DFT results

According to r2SCAN, V4Ir6AlIn in I4/mmm has a volume per atom of 14.2 Å³/atom. At the HSE06 level, RaAlInTe4 in I222, no. 23 (under uniaxial strain of -1.2% in the [100] direction) shows a theoretical direct gap E_g,dir of 2.244 eV, a strain energy per atom of 0.778 meV per atom and a uniaxial stress (tension positive) of -0.546 GPa.